Compound, Symmetry, Case, Method, Remark, Result
C22H24O4, #2, -, SevenNet-l3i5+D3(BJ) (machine-learned potential), -, formation enthalpy -0.17 eV atom⁻¹
Cd4HgO5, C2/m, +3.6% biaxial strain in the (001) plane, DFT-r2SCAN, -, half-trace of the in-plane stress tensor (compression negative) 5.083 GPa
Pd3Si4, #12, -, SevenNet-l3i5 (machine-learned potential), -, "Voigt–Reuss–Hill shear modulus 29.79 GPa; E_Hill 82.99 GPa; polycrystalline Poisson's ratio ν (Hill average) 0.393; speed of sound (longitudinal, polycrystalline) 5.168 km s⁻¹; transverse elastic wave velocity in the polycrystal 2.170 km s⁻¹; θ_D from elastic constants 288.8 K"
YAu2GaAl, P4/nmm, -0.8% biaxial strain in the (001) plane, DFT-r2SCAN, -, out-of-plane strain normal to (001) 0.962 %
CoPt5, #12, -, PET-OMat-S (machine-learned potential), without LO-TO splitting, highest-frequency Γ mode without LO–TO splitting 193 cm^-1
Ge2N2O, Cmc21, +3.38% shear strain between [100] and [010], DFT-PBEsol, -, calculated minimum vertical band gap 2.835 eV
Sr2Cd3GaSn4, P-4m2, -, r2SCAN-L, doubtful, D(E) averaged from about 0.2 eV below to about 0.2 eV above E_F 0.253 states/eV per atom
La4PSeTe2, #10, lattice fixed to that of La4PTe2S, MACE-MPA-0 (machine-learned potential), -, "Voigt–Reuss–Hill shear modulus 33.61 GPa; E_Hill 86.09 GPa; polycrystalline Poisson's ratio ν (Hill average) 0.281; speed of sound (longitudinal, polycrystalline) 4.168 km s⁻¹; transverse elastic wave velocity in the polycrystal 2.302 km s⁻¹; θ_D from elastic constants 245.4 K"